Computed values

| formula | space group | system | method | remark | substitution energy [eV] |
|---|---|---|---|---|---|
| MnZnTi2O6 | #146 | Cd substitutional on Zn (CdZn), 1/4 substitution | optPBE-vdW | doubtful: it includes the strain energy of another functional's geometry | 0.81 |